Calculated properties

1. CrS⁺ formation from gas-phase CrS2 (e⁻ + CrS2 → CrS⁺ + S + 2e⁻): CCSD(T)//ωB97X-D3(BJ) (remark: not checked against measurements; some of this molecule's thresholds have a large triples correction) reaction threshold energy from thermochemistry at 0 K 10.97 eV
2. Al0.67Sc0.33N with 8.33% cation-site Ga doping in the layered-hexagonal (h-BN-type) phase, layers held planar, clamped to the wurtzite phase's (0001) plane at +1% biaxial strain, one quasi-random Al28Sc16Ga4N48 cell: r2SCAN+rVV10 (remark: not checked against measurements) lattice parameter a 3.299 Å, cell length c 4.476 Å
3. W(CH3)_ads → W(CH2)_ads + H_ads on silicon-terminated tetragonal WSi2(112): r2SCAN+rVV10//rev-vdW-DF2 (remark: this method puts whole depositions too far uphill) reaction energy E_rxn, non-interacting separate adsorbates -0.09 eV
4. gaseous WCl5(OH2)⁻, triplet, anion of: aquapentachlorotungsten: r2SCAN-D4//ωB97X-D3(BJ) (remark: the singlet is spin-contaminated, so the true gap is probably about twice this) singlet energy relative to the triplet (without ZPE) 0.33 eV
5. cobalt monoaluminide (CoAl) [No. 221], free-standing 0.71 nm thick (100) film, 5 atomic layers, both faces Al-terminated: r2SCAN on rescaled PBEsol geometries (remark: this method missed its lab check on elements' work functions) WF 3.57 eV
6. hydroxylated monoclinic ZrO2(-111), with 4.5 bridging OH per nm², reaction OH* + aniline → NHPh* + H2O, 1.33 nm² cell: r2SCAN+rVV10 q_Bader of the reacting O atom at the transition state -1.24 e, q_Bader of the reacting N atom at the transition state -1.27 e, q_Bader of the reacting H atom at the transition state 0.59 e
7. isolated system of one neutral hydrogen atom and one neutral potassium atom, lowest electronic state found, head-on collision, by centre-of-mass energy: scalar-relativistic CCSD(T) (remark: not checked against measurements; less sure, as one determinant describes the pair poorly) internuclear separation at closest approach for E = 300 eV 0.2659 Å
8. α-cristobalite SiO2(101) with 4.9 Si-CH3 per nm², band of the rock of CH3 bonded to Si (mixed with the motion of the slab's own bonds; 16 modes per cell), 1.6 nm² cell: rev-vdW-DF2 (remark: such values missed their lab check in r2SCAN+rVV10; less sure, as it couples to atoms that were held) harmonic vibrational frequency (intensity-weighted average) 787 cm-1
9. fluorinated monoclinic HfO2(-111), with 18.3 F per nm², ligand transfer F* + SiHCl(CH3)2 → Cl* + SiHF(CH3)2, which hands Cl to a top Hf atom (originally bonded to 5 F and 3 O), 1.31 nm² cell: r2SCAN+rVV10 (remark: the starting site has a lower form; the surface is metastable, as it has a lower form) q_Bader(F, reacting atom) at the TS -0.84 e, q_Bader(Si, reacting atom) at the TS 2.86 e, q_Bader(Cl, reacting atom) at the TS -0.65 e
10. a-InGaZnO4, O atom (neighbours Ga at 1.93 Å (which has 5 O), Zn at 1.94 Å (4 O), Zn at 2.13 Å (5 O), In at 2.16 Å (6 O)), defect-free, quenched sample 6, 1 eV broadening, energy scale calibrated to ZnO's measured peak: r2SCAN with half a core hole (remark: such values missed their lab check; a learned potential made the glass) oxygen K-edge XAS onset (0.25 Mb cross-section threshold) 532.03 eV, spectral centroid Ec of the oxygen K-edge absorption in the range 528 to 548 eV 539.15 eV, O K-edge XAS peak position (1st of 4 peaks) 534.8 eV, energy of the 2nd of 4 peaks in the O K-edge XANES 536.7 eV, hν at O K-edge XAS peak 3 of 4 540.7 eV, O K-edge XAS peak position (4th of 4 peaks) 543.7 eV
11. diamond cubic Si [Fd-3m], Nb on Si's site, charge 0, spin 1/2, about D2d symmetry, nucleus: Si with 4 Si at 2.35 to 2.36 Å, 4.5 Å from the atom with the most spin, mean of 4 alike: DD-PBE0 on HSE06 geometries ∫(ρ↑ − ρ↓) dV over the atom's Voronoi cell 0.003 electrons
12. (001) surface of SnF4, ligand transfer F* + TiCl4 → Cl* + TiFCl3, which hands Cl to a top Sn atom (originally bonded to 6 F), 1.65 nm² cell: r2SCAN+rVV10 (remark: not checked against measurements) E_ads before reaction (negative = bound) -0.46 eV, overall reaction energy, separated reactants to separated products -0.51 eV, reaction energy to the adsorbed products, referenced to the separated reactants, excluding desorption -1.11 eV, E_des(product) 0.60 eV
13. monoclinic (P21/c) HfO2 with Al on 6.25% of the cation sites and F on 3.12% of the anion sites, stress-free, one quasi-random Hf30Al2O62F2 cell: PBEsol (remark: not checked against measurements) energy relative to the polar orthorhombic Pca2_1 phase -59.7 meV per formula unit
14. gaseous BMe2(OSiMe3), name: dimethyl(trimethylsiloxy)borane: ωB97M-V without VV10//ωB97X-D3(BJ) (remark: not checked against measurements) electronic contribution to the mean static polarizability 15.6 Å³
15. the reaction CHCHC* → CHC* + CH* on Co(0001): harmonic transition-state theory on optB88-vdW//rev-vdW-DF2 (remark: the same calculation in rev-vdW-DF2 missed its lab check on barriers; the barrier may be too low, as DFT didn't follow the whole path) log10(kf/s⁻¹) at 200 °C 4.4, log10(kf/s⁻¹) at 300 °C 5.9, log10(kf/s⁻¹) at 400 °C 7.1, log₁₀(k_−1/s⁻¹), reverse step, per site with θ = 1 for each reacting adsorbate, T = 300 °C 4.6
16. CH3F(ads) on nitrogen-terminated ε-TaN(10-11): RPBE//rev-vdW-DF2 (remark: the same calculation in rev-vdW-DF2 missed its lab check on binding energies) free energy of adsorption with harmonic vibrational contributions at 200 °C and 10 Pa 0.82 eV, free energy of adsorption with harmonic vibrational contributions at 300 °C and 10 Pa 1.04 eV, free energy of adsorption with harmonic vibrational contributions at 400 °C and 10 Pa 1.25 eV
17. normal near-interface Si-Si bond with S introduced at the site in model 2 of the SiO2/Si(001) stack, 1.9 Å into the Si from interface 1: r²SCAN (remark: one site in one model; the passivant doesn't stay bonded at the defect; the defect moves or rebonds away from this site; not checked against measurements) sulfur binding energy (positive when bound, relative to the free atom) for a charge-conserving reaction at q = 0 3.44 eV, BE relative to gas-phase atomic S (EF − EV = 0 in Si, positive = favorable binding) 3.44 eV, S binding energy with respect to the isolated atom, Fermi energy at the centre of the Si band gap (positive if binding is favourable) 3.44 eV, sulfur binding energy referenced to the free atom for a Fermi level at the silicon conduction band edge (positive when bound) 3.44 eV
18. Si-Ge bond oxidation by H2O2(aq) (SiGe under native oxide, cluster model Si(OSiH3)2(GeH3)-GeH3), 3 further explicit waters, etchant at 1 mol/L, multistep oxidation: ωB97M-V/SMD//B3LYP-D4 (remark: this method missed its lab check) free energy of the pre-reaction complex with respect to the isolated reactants at 25 °C 33.0 kJ/mol, free energy of the adduct intermediate relative to the isolated reactants at 25 °C 71.7 kJ/mol, Gibbs energy of the second transition state relative to the separated reactants (Ge-O forms, Si-Ge breaks, O-O breaks and 2 H transfers, 25 °C) 102.8 kJ/mol, product-complex free energy at 25 °C, referenced to the free reactants -447.1 kJ/mol
19. 4H-carborundum, Au at an interstitial site, net spin 0 μB at charge +1 and 1 μB at charge 0, in a metastable form at charge +1: DD-r2SCAN (remark: one charge is never the lowest (negative U); such values missed their lab check) ΔE_rel at q = +1, initial geometry q = 0 0.69 eV, Huang–Rhys factor S for relaxation in charge state +1 from the geometry of charge state 0 28, ħω_eff, charge state q = +1, along the +1/0 configuration coordinate 22 meV, ΔE_rel at q = 0, initial geometry q = +1 0.79 eV, Huang–Rhys factor S for relaxation in charge state 0 from the geometry of charge state +1 30, ħω_eff, charge state q = 0, along the +1/0 configuration coordinate 24 meV
20. chlorine interstitial (Cl_i) in a-In-Ga-Zn-O with In:Ga:Zn = 4:2:3, at a site where it rests at charge -1 as a chloride ion, with Cl bonded to Zn at 2.39 Å, In at 2.78 Å, In at 2.82 Å, Fermi level at the conduction band minimum, against ½Cl2: DD-PBE0 (remark: a learned potential made the glass; not checked against measurements; one site in one model) formation energy at charge -1 -1.70 eV
21. amorphous Si3N4 with 4.3×10¹⁴ cm⁻² NH2 and 4.3×10¹⁴ cm⁻² NH, HfI4 adsorbed on a full inhibitor layer of acetylacetone (enol) (bound by Hacac + NH2* → C5H7O2* + NH3; 3.4 per nm²), less one molecule per cell,, 1.16 nm² cell, gas at 10 Pa: transition-state theory on optB88-vdW//r2SCAN+rVV10 (remark: not checked against measurements; one patch of a glass that a learned potential made; the slab has a lower form; with estimated vibrations) log₁₀ of the equilibrium fractional surface coverage of the undissociated molecule at 250 °C, reactions excluded 0.0
22. amorphous SiBCN network in which 8% of the atoms are hydrogen (simulation cell Si28B24N54C8H10), one N2 molecule, at one cell's bottleneck, centred 1.69 Å from the nearest atom of the undisturbed glass, closest contact N to H 1.77 Å: transition-state theory on r2SCAN+rVV10 (remark: not checked against measurements; the glass is a bond-switching model; for the intact gas, which may also react with the glass; what the saddle joins is unconfirmed; the top is approximate, as no saddle converged; uncertain by an order of magnitude or more; a real film may be far more permeable) decadic logarithm of the gas permeability coefficient in mol·m⁻¹·s⁻¹·Pa⁻¹ for that cell at infinite dilution and 25 °C -27.2, decadic logarithm of the gas permeability coefficient in mol·m⁻¹·s⁻¹·Pa⁻¹ for that cell at infinite dilution and 200 °C -22.8, decadic logarithm of the gas permeability coefficient in mol·m⁻¹·s⁻¹·Pa⁻¹ for that cell at infinite dilution and 400 °C -20.4
23. amorphous In-Ga-Zn oxide (In:Ga:Zn = 5:1:6), Ga atom (neighbours O at 1.86, 1.87 and 1.88 Å; nearest metal Zn at 2.79 Å; 1.86 Å from the defect) with the most spin in its sphere at an O vacancy (charge +1; the missing O was bonded to 1 In, 1 Ga and 1 Zn; nearest metals Zn at 1.7 Å, Ga at 1.9 Å, In at 2.7 Å, Zn at 3.3 Å and Zn at 3.3 Å): r²SCAN (remark: a learned potential made the glass; it may ionize in a larger cell; this form is never the stable one in HSE06) s-like net spin within the atom's PAW radius 0.076 electrons, p spin population ρp inside the atom's PAW sphere 0.085 electrons, d component of the site-projected spin magnetisation (PAW sphere) 0.008 electrons
24. CCCC(a) → CCC(a) + C(a), CoSi(100), Co/Si termination: harmonic transition-state theory on RPBE//rev-vdW-DF2 (remark: the surface itself rearranges) log10(kf/s⁻¹) at 200 °C -1.1, log10(kf/s⁻¹) at 300 °C 1.2, log10(kf/s⁻¹) at 400 °C 2.8, log₁₀(k_−1/s⁻¹), reverse step, per site with θ = 1 for each reacting adsorbate, T = 300 °C 9.3
25. reactant complex of the gas-phase ligand exchange MoCp2Cl2 + AlH3 → MoHCp2Cl + AlH2Cl, singlet: ωB97X-D3(BJ) d(Al–Cl) for the bond formed by the reaction 2.34 Å, MBO(Al–Cl) for the bond formed during the reaction 0.57
26. alpha-Al2O3 [R-3c], La on Al's site, charge +2, spin 1, about C1 symmetry, nucleus: O with 4 Al at 1.86 to 1.99 Å, 2.57 Å from the atom with the most spin: r2SCAN on HSE06 geometries (remark: in a test radical the isotropic part was over 25% off the all-electron value) a_iso(¹⁷O) -3.35 MHz, anisotropic part b of the ¹⁷O hyperfine interaction (A∥ = a_iso + 2b) -4.02 MHz
27. loss of one O atom from adsorbed IrO(CH2CHCH2) to the Ir(211) surface, leaving Ir(CH2CHCH2)* and O*: rev-vdW-DF2 (remark: this method missed its lab check; the barrier may be too low, as DFT didn't follow the whole path) Ea from the adsorbed reactant 0.43 eV
28. gaseous MoHI3: r2SCAN-D4//PBE0-D3(BJ) broken-symmetry (BS) singlet energy referenced to the triplet 36.8 kJ/mol
29. aqueous equilibrium [TeCl(OH)3(H2O)2] + Cl⁻ + H⁺ ⇌ [TeCl2(OH)2(H2O)] + 2 H2O: ωB97M-V/SMD//B3LYP-D4 with 12 explicit outer waters plus a DLPNO-CCSD(T) correction found without them (remark: not checked against measurements, and ωB97M-V/SMD's mean absolute error on binding constants is 1.8 log units) common logarithm of the reaction equilibrium constant at 25 °C -1.2
30. reaction Ti(N(CH3)2)2Cl2(g) + Si3H8(g) → TiSi2(s) + 2 CH3NCH2(g) + SiCl2(g) + 5 H2(g): optB88-vdW//rev-vdW-DF2 (remark: this method missed its lab check, putting depositions too far uphill) ΔEel for the reaction 4.22 eV, reaction free energy ΔG(T = 200 °C, pi = 1 bar for each gas) 0.28 eV, reaction free energy ΔG(T = 300 °C, pi = 1 bar for each gas) -0.42 eV, reaction free energy ΔG(T = 400 °C, pi = 1 bar for each gas) -1.12 eV
31. amorphous oxide of In and Ga in the atomic ratio 1:1, O atom (bonded to 3 In and 1 Ga; 3.89 Å from the defect) at an O vacancy holding one H (charge +1; as H on metal; the missing O was bonded to 1 In and 3 Ga; nearest metals Ga at 1.8 Å, In at 2.0 Å, Ga at 2.5 Å, Ga at 2.7 Å and Ga at 3.0 Å): r²SCAN (remark: not checked against measurements; a learned potential made the glass; without the cell's charged background, about 0.2 eV higher per unit of positive charge; with the core hole its sign may differ) O 1s binding energy shift without final-state effects, relative to the O average in the defect-free film -0.14 eV, initial-state ΔBE(O 1s) vs. the same atom without the defect 0.02 eV
32. layered hexagonal (held flat) GaN with Zn on 4.17% of the cation sites and O on 4.17% of the anion sites, stress-free, one quasi-random Ga46Zn2N46O2 cell: r2SCAN+rVV10 (remark: not checked against measurements) energy referenced to the wurtzite polymorph 462.5 meV per formula unit